Computed values

* monoclinic HfO2(001) hydroxylated to 7.6 bridged OH groups/nm², surface Hf atom (bonded to 6 O, and to F of the adsorbate; 1.0 Å below the adsorbate-free surface's top heavy atom) beside reacted HF (split into F (on Hf) and H (on O)), adsorbed at an areal density of 0.95/nm²: r2SCAN+rVV10 (remark: other products may be lower) shortest Hf–O bond length 2.06 Å, largest bonded Hf–O distance 2.27 Å, hafnium–fluorine bond distance to the adsorbate 1.99 Å